formula & space group & system & functional & result \\
\hline
Bi2CdIr11NiPtSn12 & No. 160 & - & r2SCAN & enthalpy of formation -0.23 eV atom⁻¹ \\
tantalum digermanide & No. 139 & (0 0 1)-oriented surface & the study of adsorption in HSE06 (starting from r2SCAN's structures) & hydrogen adsorption energy calculated with the HSE06 hybrid functional -0.27 eV; chlorine adsorption energy calculated with the HSE06 hybrid functional -0.89 eV; HSE06 adsorption energy of H relative to that of Cl 0.63 eV \\
SSc2Se2 & No. 70 & - & r2SCAN & shear modulus of elasticity 37 GPa; Young's modulus of elasticity 91 GPa \\
Ag12Ca5CdTe12 & No. 162 & - & HSEsol & theoretical energy gap 0.98 eV \\
CaCdHfS4 & No. 91 & - & r2SCAN & ρ_calc 4.54 g/cm^3; E_hull (compound itself excluded from the hull) 26 meV atom⁻¹; E_coh 4.73 eV atom⁻¹ \\
Ga2Ir5Sr2 & No. 166 & - & r2SCAN & ρ_calc 13.01 g/cm^3; E_hull (compound itself excluded from the hull) 6 meV atom⁻¹; E_coh 5.48 eV atom⁻¹; electronic density of states at the Fermi level N(EF) 0.49 per eV per atom \\
Ba6Ge4K2Te5 & No. 5 & - & r2SCAN+rVV10 & enthalpy of formation -1.27 eV atom⁻¹ \\
LiTa3Ru4 & I4/mmm & - & r2SCAN & shear modulus of elasticity 120 GPa; Young's modulus of elasticity 309 GPa \\
Co2Pt7 & No. 193 & - & r2SCAN & atomic volume 14.6 Å³ per atom \\
Fe4Hf4SbSn3 & No. 215 & - & r2SCAN & enthalpy of formation -0.20 eV atom⁻¹ \\
H3Rb3S2Si & No. 108 & - & HSE06 & enthalpy of formation -0.70 eV atom⁻¹ \\
B3HfO16SiTa3 & No. 115 & - & r2SCAN & bulk modulus K 284 GPa \\